Simulation summary

Q: What does GGA-PBEsol give for a substitutional Ru impurity at the Ta site (RuTa) in rock-salt TaC (remark: not checked against measurements)?
A: The relaxation volume is -1.8 Å3, the slope of the defect formation energy versus biaxial strain in the (001) plane (tensile positive) is 63 meV/% and the strain derivative of the defect formation energy under uniaxial tension along [100] is 27 meV/%.

Task: estimate the r2SCAN+rVV10//rev-vdW-DF2 result for HCOOH(ads) → CHOH(ads) + O(ads) on Mo(110) at a PF₃ precoverage of 3.6 nm⁻² (1.12 nm² cell) (remark: not checked against measurements).
Answer: ΔE_rxn (species adsorbed separately) -1.13 eV

Task: estimate the r²SCAN result for an As-on-Ga antisite next to an As-on-Ga antisite (AsGa–AsGa) in cubic GaAs (charge +2) (remark: such values missed their lab check; one k-point can split like atoms by about 0.3 eV).
Answer: initial-state As 3d core-level shift ΔEB with respect to the perfect crystal for the atom at 1.1 Å from the defect centre 0.78 eV, average change in arsenic 3d binding energy from its perfect-crystal value for 2 atoms 2.3 Å from the defect center (initial-state approximation) 1.89 eV, average change in arsenic 3d binding energy from its perfect-crystal value for 4 atoms 3.3 Å from the defect center (initial-state approximation) 1.05 eV and average change in arsenic 3d binding energy from its perfect-crystal value for 2 atoms 4.5 Å from the defect center (initial-state approximation) 0.74 eV

Q: What does PBEsol on r2SCAN+rVV10 geometries give for a short-circuited W(110)/Hf₀.₅Zr₀.₅O₂(001)/W(110) capacitor with a polar Pca2_1 film (8 cation planes thick, ordered alloy, bcc W strained to fit the film, single domain, polarization counted from cubic fluorite, with Sn in place of all the outermost cations at its top interface, polarized toward the top interface) (remark: not checked against measurements; an interface reacted)?
A: The change in electron barrier height at the top interface relative to the stoichiometric interface is 0.43 eV.

Task: estimate the r2SCAN+rVV10 result for antipolar orthorhombic Pbca Hf₀.₂₅Zr₀.₇₅O₂ with a strontium cation fraction of 6.25% and a compensating oxygen-vacancy concentration of 3.12% of O sites (stress-free, one quasi-random Zr23Hf7Sr2O62 cell).
Answer: volume per cation 33.99 Å3

Q: What does r²SCAN give for a substitutional Zn impurity at the Al site next to a substitutional Cl impurity at the O site (ZnAl–ClO) in alpha-Al₂O₃ [#167] (charge 0)?
A: The O Bader charge (mean of 2 atoms, 2.1 Å from defect centre) is -1.58 e, the Bader charge on a single O atom at 2.2 Å from the defect centre is -1.63 e, the Bader charge on a single O atom at 2.3 Å from the defect centre is -1.64 e, the Al Bader charge (mean of 2 atoms, 2.4 Å from defect centre) is 2.50 e, the Bader charge on a single O atom at 2.8 Å from the defect centre is -1.67 e and the Bader charge on a single O atom at 2.9 Å from the defect centre is -1.57 e.

Task: estimate the r²SCAN result for polar orthorhombic Hf₀.₅Zr₀.₅O₂ (space group 29) with cation-site Tm at 6.25% and compensating O vacancies on 1.56% of the O sublattice (stress-free, one quasi-random Hf15Zr15Tm2O63 cell, uniform polarization reversal with the polar and spacer layers swapping roles) (remark: not checked against measurements).
Answer: E_reversed − E_initial (dopants fixed in place) 14.5 meV per formula unit and half the switched polarization along c 47.1 μC cm⁻²

Task: estimate the r²SCAN result for a Ga atom (with a share of the trapped electrons; neighbours O at 1.94, 1.98 and 2.00 Å; nearest metal Zn at 2.49 Å; 4.29 Å from the defect) at interstitial H (charge -1; as a hydroxyl; nearest metals Zn at 2.4 Å, Zn at 2.5 Å, Zn at 2.6 Å, Zn at 2.7 Å and In at 2.8 Å) in amorphous mixed oxide of indium, gallium and zinc in the atomic proportions 1:1:2 (remark: not checked against measurements; a learned potential made the glass; it may ionize in a larger cell; metals trap two of the electrons, and in HSE06 such forms are almost never as stable as charge +1; without the cell's charged background, about 0.2 eV higher per unit of positive charge; with the core hole its sign may differ).
Answer: Ga 1s binding energy shift without final-state effects, relative to the Ga average in the defect-free film 0.00 eV and initial-state contribution to the Ga 1s binding energy shift, referenced to the same atom with no defect present -0.18 eV